## intermediate in the aqueous cleavage of the Ge-S bond of Ge(OH)3-SGeH3 (a cluster model of sulfur-passivated germanium) by F⁻, 3 further explicit waters, etchant at 1 mol/L, associative path; at this point: adduct
B3LYP-D4/C-PCM results
Ge–S(leaving group) distance: 2.247 Å
new Ge–F bond length: 1.915 Å
entering group–reaction centre–leaving group bond angle: 93 degrees

## gaseous Ge(SH)2⁻, doublet, anion of: bis(sulfanyl)germanium
ωB97X-D3(BJ) results
distance from central Ge to ligand S: 2.354 Å
bond angle ∠(S–Ge–S): 96 degrees